Calculated properties

With ωB97M-V/C-PCM//B3LYP-D4, we obtain for silicon oxidation by aqueous HOCl in the cluster approximation (Si-Si bond of Si(SiH3)F2-SiH3) (3 extra explicit H2O, [etchant] = 1 M, multistep oxidation pathway) (remark: this method missed its lab check; the change with temperature is unreliable) a lg(k/s⁻¹) per bond from Eyring theory at 80 °C and c(etchant) = 1 mol/L of -0.2.

Calculations on the aqueous cleavage of the Si-N bond of Si(OH)3-NHSiH3 (a cluster model of silicon nitride) by water (helped by acetic acid) (3 additional explicit water molecules, 1 M etchant, associative mechanism) with LC-ωPBE-D3(BJ)/SMD//B3LYP-D4 (remark: this method missed its lab check; the change with temperature is unreliable; ωB97M-V's Si-N barriers are far below those from measured etch rates) yield a lg(k/s⁻¹) per bond from Eyring theory at 80 °C and c(etchant) = 1 mol/L of 4.1.

With ωB97M-V/C-PCM//B3LYP-D4, we obtain for the aqueous cleavage of the Ge-O bond of GeH2(GeH3)-OH (a cluster model of germanium) by HF2⁻ (3 additional explicit water molecules, 1 M etchant, associative mechanism) (remark: this method missed its lab check; the change with temperature is unreliable; rough, as its top isn't a saddle) a lg(k/s⁻¹) per bond from Eyring theory at 80 °C and c(etchant) = 1 mol/L of 1.9.

With LC-ωPBE-D3(BJ)/SMD//B3LYP-D4, we obtain for Si(GeH3)2F–GeH3 + H2O (aqueous Si–Ge cleavage, SiGe cluster model) (associative pathway in pure water, 3 extra explicit H2O) (remark: this method missed its lab check; the change with temperature is unreliable; ωB97M-V's barriers for Ge and SiGe are far above those from measured etch rates) a per-bond log10 TST rate (rate in s⁻¹) in water alone at T = 80 °C of -3.0 and a per-bond log10 TST rate (rate in s⁻¹) in water alone at T = 160 °C of -1.6.

Calculations on aqueous-phase Al–O bond scission by HF2⁻ in the aluminum silicate model cluster [Al(OH)3-OSi(OH)3]⁻ (3 added explicit waters, c(etchant) = 1 mol/L, via initial addition of the new group to the metal) with PBE0-D3(BJ)/SMD//B3LYP-D4 (remark: this method missed its lab check; the change with temperature is unreliable; continuum solvation is poor at so high a charge; the metal has fewer neighbors than in many solids, so may react far more easily than its film; the metal may hold too few waters; ωB97M-V's barriers on metals are below measured ones; forms with a further bridge, which can be much lower, were left out) yield a lg(k/s⁻¹) per bond from Eyring theory at 80 °C and c(etchant) = 1 mol/L of 5.8.

With r²SCAN-D4/SMD//B3LYP-D4, we obtain for the cleavage of the Ge–H bond in the germanium cluster model GeH(GeH3)2–H by H3PO4 in aqueous solution (1 M etchant, +3 explicit H2O, direct reaction, no adduct formed) (remark: this method missed its lab check; the change with temperature is unreliable; ωB97M-V's barriers for Ge and SiGe are far above those from measured etch rates) a lg(k/s⁻¹) per bond from Eyring theory at 80 °C and c(etchant) = 1 mol/L of -9.0 and a lg(k/s⁻¹) per bond from Eyring theory at 160 °C and c(etchant) = 1 mol/L of -6.7.

Calculations on B–O bond cleavage in the borosilicate glass cluster model [B(OH)2F-OSiH3]⁻ by OH⁻ in aqueous solution (microsolvated by 3 additional H2O, c(etchant) = 1 mol/L, dissociative path) with PBE0-D3(BJ)/SMD//B3LYP-D4 (remark: this method missed its lab check; the change with temperature is unreliable; continuum solvation is poor at so high a charge) yield a lg(k/s⁻¹) per bond from Eyring theory at 80 °C and c(etchant) = 1 mol/L of 0.3.

With ωB97M-V/C-PCM//B3LYP-D4, we obtain for the aqueous cleavage of the Si-N bond of Si(SiH3)(NH2)2-NHSiH3 (a cluster model of silicon-rich nitride) by water (associative pathway in pure water, 3 extra explicit H2O) (remark: this method missed its lab check; the change with temperature is unreliable; ωB97M-V's Si-N barriers are far below those from measured etch rates) a per-bond log10 TST rate (rate in s⁻¹) in water alone at T = 80 °C of 0.1 and a per-bond log10 TST rate (rate in s⁻¹) in water alone at T = 160 °C of 0.8.

With LC-ωPBE-D3(BJ)/SMD//B3LYP-D4, we obtain for the Si-O bond-breaking step in wet etching of low-k SiCOH (modeled by the Si(CH3)3-OH cluster) by H3PO4 in water (1 M etchant, +3 explicit H2O, direct reaction, no adduct formed) (remark: this method missed its lab check; the change with temperature is unreliable; a structure keeps a stray imaginary mode) a lg(k/s⁻¹) per bond from Eyring theory at 80 °C and c(etchant) = 1 mol/L of -1.4 and a lg(k/s⁻¹) per bond from Eyring theory at 160 °C and c(etchant) = 1 mol/L of -0.3.

Calculations on the wet-etch step in which aqueous F⁻ breaks the Zr-N bond of ZrF3-NHZr(OH)3 (a surface cluster model of surface-oxidized zirconium nitride) (3 added explicit waters, c(etchant) = 1 mol/L, via initial addition of the new group to the metal) with r²SCAN-D4/SMD//B3LYP-D4 (remark: this method missed its lab check; the change with temperature is unreliable; the metal has fewer neighbors than in many solids, so may react far more easily than its film; the metal may hold too few waters; ωB97M-V's barriers on metals are below measured ones; forms with a further bridge, which can be much lower, were left out) yield a lg(k/s⁻¹) per bond from Eyring theory at 80 °C and c(etchant) = 1 mol/L of 1.6.

Calculations on the aqueous cleavage of the Ge-F bond of [GeF5-F]²⁻ by water (helped by HF) (3 further explicit waters, etchant at 1 mol/L, dissociative path) with LC-ωPBE-D3(BJ)/SMD//B3LYP-D4 (remark: this method missed its lab check; the change with temperature is unreliable; continuum solvation is poor at so high a charge) yield a lg(k/s⁻¹) per bond from Eyring theory at 80 °C and c(etchant) = 1 mol/L of -1.5.

With r²SCAN-D4/SMD//B3LYP-D4, we obtain for the cleavage of the Ge–O bond by NH3 in water for the Ge(OH)3-OGe(OH)3 cluster model of GeO2 (3 additional explicit water molecules, 1 M etchant, associative mechanism) (remark: this method missed its lab check; the change with temperature is unreliable) a lg(k/s⁻¹) per bond from Eyring theory at 80 °C and c(etchant) = 1 mol/L of 5.4.

With PBE0-D3(BJ)/SMD//B3LYP-D4, we obtain for the cleavage of the In–P bond by H3PO4 in water for the InCl2(H2O)-PH2 cluster model of InP (3 added explicit waters, c(etchant) = 1 mol/L, via initial addition of the new group to the metal) (remark: this method missed its lab check; the change with temperature is unreliable; the metal has fewer neighbors than in many solids, so may react far more easily than its film; the metal may hold too few waters; ωB97M-V's barriers on metals are below measured ones) a lg(k/s⁻¹) per bond from Eyring theory at 80 °C and c(etchant) = 1 mol/L of 5.3 and a lg(k/s⁻¹) per bond from Eyring theory at 160 °C and c(etchant) = 1 mol/L of 5.0.

With ωB97M-V/C-PCM//B3LYP-D4, we obtain for the aqueous cleavage of the Ga-N bond of GaCl2(H2O)-NH2 (a cluster model of GaN) by HCl (3 further explicit waters, etchant at 1 mol/L, its parts already together, a path on which the metal first binds the new group) (remark: this method missed its lab check; the change with temperature is unreliable; the metal has fewer neighbors than in many solids, so may react far more easily than its film; the metal may hold too few waters; ωB97M-V's barriers on metals are below measured ones) a log10 of the reaction rate per bond in 1/s from the Eyring equation at 80 °C with the preassociated etchant complex at 1 M of 5.3.

Calculations on the reaction of the silicon oxynitride model cluster Si(OSiH3)2(OH)-NHSiH3 with HF in water to break the Si–N bond (3 additional explicit water molecules, 1 M etchant, associative mechanism) with LC-ωPBE-D3(BJ)/SMD//B3LYP-D4 (remark: this method missed its lab check; the change with temperature is unreliable; ωB97M-V's Si-N barriers are far below those from measured etch rates) yield a lg(k/s⁻¹) per bond from Eyring theory at 80 °C and c(etchant) = 1 mol/L of 2.9.

With ωB97M-V/C-PCM//B3LYP-D4, we obtain for H3PO4-induced splitting of Si(OSiH3)F2-OSiH3 (SiO2 model cluster) at its Si–O bond with H3O⁺ as co-reactant under aqueous conditions (3 additional explicit water molecules, 1 M preassociated etchant, associative pathway) (remark: this method missed its lab check; the change with temperature is unreliable) a log10 of the reaction rate per bond in 1/s from the Eyring equation at 80 °C with the preassociated etchant complex at 1 M of -0.8 and a log10 of the reaction rate per bond in 1/s from the Eyring equation at 160 °C with the preassociated etchant complex at 1 M of -0.2.

Calculations on germanium Ge-Ge bond oxidation (aqueous, oxidizer HOCl, cluster model GeH2(GeH3)-GeH3) (microsolvated by 3 additional waters, 1 mol/L etchant, concerted oxidation) with r²SCAN-D4/SMD//B3LYP-D4 (remark: this method missed its lab check; the change with temperature is unreliable; B3LYP-D4 and ωB97M-V disagree, so the saddle may be misplaced; ωB97M-V's barriers for Ge and SiGe are far above those from measured etch rates) yield a lg(k/s⁻¹) per bond from Eyring theory at 80 °C and c(etchant) = 1 mol/L of -1.8.

Calculations on the aqueous cleavage of the Si-N bond of Si(NH2)3-NHSiH3 (a cluster model of silicon nitride) by water (helped by NH4⁺) (3 additional explicit water molecules, 1 M etchant, associative mechanism) with PBE0-D3(BJ)/SMD//B3LYP-D4 (remark: this method missed its lab check; the change with temperature is unreliable; probably overstates the barrier, as another protonated group would leave first; ωB97M-V's Si-N barriers are far below those from measured etch rates) yield a lg(k/s⁻¹) per bond from Eyring theory at 80 °C and c(etchant) = 1 mol/L of 5.3.

With LC-ωPBE-D3(BJ)/SMD//B3LYP-D4, we obtain for the aqueous cleavage of the Si-N bond of Si(OH)3-N(SiH3)2 (a cluster model of silicon nitride) by water (helped by NH4⁺) (3 further explicit waters, etchant at 1 mol/L, associative path) (remark: this method missed its lab check; the change with temperature is unreliable; ωB97M-V's Si-N barriers are far below those from measured etch rates) a lg(k/s⁻¹) per bond from Eyring theory at 80 °C and c(etchant) = 1 mol/L of -3.6.

With LC-ωPBE-D3(BJ)/SMD//B3LYP-D4, we obtain for Ga-As bond breaking by acid hydrolysis (H3O⁺, aqueous) in the Ga(OH)2(H2O)-AsH2 cluster model of GaAs (1 M etchant, +2 explicit H2O, hydrolytic cleavage) (remark: this method missed its lab check; the change with temperature is unreliable; the metal has fewer neighbors than in many solids, so may react far more easily than its film; the metal may hold too few waters; ωB97M-V's barriers on metals are below measured ones) a lg(k/s⁻¹) per bond from Eyring theory at 80 °C and c(etchant) = 1 mol/L of 4.5 and a lg(k/s⁻¹) per bond from Eyring theory at 160 °C and c(etchant) = 1 mol/L of 5.4.

Calculations on the aqueous cleavage of the Si-Si bond of SiH2(OH)-SiH2PH2 (a cluster model of phosphorus-doped silicon) by OH⁻ (3 additional explicit water molecules, 1 M etchant, associative mechanism) with ωB97M-V/C-PCM//B3LYP-D4 (remark: this method missed its lab check; the change with temperature is unreliable) yield a lg(k/s⁻¹) per bond from Eyring theory at 80 °C and c(etchant) = 1 mol/L of 5.8.

Calculations on silicon–oxygen bond rupture by HF2⁻ together with NH4⁺ in water for the Si(CH3)(OH)2–OSiH3 cluster representing a low-k organosilicate (3 additional explicit water molecules, 1 M preassociated etchant, associative pathway) with PBE0-D3(BJ)/SMD//B3LYP-D4 (remark: this method missed its lab check; the change with temperature is unreliable) yield a log10 of the reaction rate per bond in 1/s from the Eyring equation at 80 °C with the preassociated etchant complex at 1 M of 0.7.

With PBE0-D3(BJ)/SMD//B3LYP-D4, we obtain for the aqueous cleavage of the Si-Si bond of Si(OH)-Si across the dimer of a nine-atom cage cut from Si(100) and capped with H (a cluster model of silicon) by F⁻ (3 further explicit waters, etchant at 1 mol/L, associative path) (remark: this method missed its lab check; the change with temperature is unreliable) a lg(k/s⁻¹) per bond from Eyring theory at 80 °C and c(etchant) = 1 mol/L of -0.1.

With ωB97M-V/C-PCM//B3LYP-D4, we obtain for the aqueous cleavage of the Ge-Ge bond of GeH3-GeH3 (a cluster model of germanium) by F⁻ (1 M etchant, +3 explicit H2O, direct reaction, no adduct formed) (remark: this method missed its lab check; the change with temperature is unreliable; ωB97M-V's barriers for Ge and SiGe are far above those from measured etch rates) a lg(k/s⁻¹) per bond from Eyring theory at 80 °C and c(etchant) = 1 mol/L of -9.6.